Simulation summary

| Compound | Space group | Method | Result |
|---|---|---|---|
| NaAgAs2S4 | P1 | r2SCAN meta-GGA | energy of formation -0.42 eV/atom |
| LuBiO2Cl2 | P4mm | r2SCAN meta-GGA | calculated band gap 3.38 eV |
| Co2VO6 (cobalt vanadium oxide) | P4_2/mnm | r2SCAN meta-GGA | largest atomic moment 0.32 μB; magnetisation 0.15 T; size of the spin polarisation at Fermi level 100 %; lead of parallel spins over the best other order 22 meV per magnetic atom |
| Rb3BP2 | C2/c | r²SCAN+rVV10 | energy of formation -0.48 eV/atom |
| Cs2NaMoCl6 (cesium sodium molybdenum chloride) | R3 | r²SCAN+U+rVV10 | energy of formation -1.91 eV/atom |
| lanthanum fluoride selenide | P6_3/mmc | HSE06 hybrid DFT | energy of formation -3.23 eV/atom |
| NaLiB2O3F2 | R32 | HSE06 hybrid DFT | calculated least direct gap 8.26 eV |
| Be2GaPTe2 | P3m1 | r2SCAN meta-GGA | energy of formation -0.47 eV/atom |
| half-Heusler YPdSb | - | r²SCAN+rVV10 | density 7.50 g/cm³; energy above competing phases -130 meV/atom; cohesive energy 5.10 eV/atom |
| Na2NbF6 (sodium niobium fluoride) | P4_2/mnm | DFT (PBE) | net moment 0.11 μB/atom |
| CoFe3O6 (cobalt iron oxide) | Cm | r2SCAN meta-GGA | energy of formation -1.53 eV/atom |
| Si3ON3H | Cc | DD-r²SCANH | excess of the least direct gap over the band gap by DD-r2SCANH 0.00 eV |
| W2IrB2 (tungsten iridium boride) | Cmmm | r2SCAN meta-GGA | net moment 0.00 μB/atom |
| Sr2NiRuO6 (strontium nickel ruthenium oxide) | Fm-3m | r2SCAN meta-GGA | volume 11.8 Å³/atom |
| Zr-In compound Zr2In | Cmmm | r2SCAN meta-GGA | energy of formation -0.30 eV/atom |
| La-Pd-Au compound LaPdAu | Pnma | r2SCAN meta-GGA | energy of formation -0.89 eV/atom |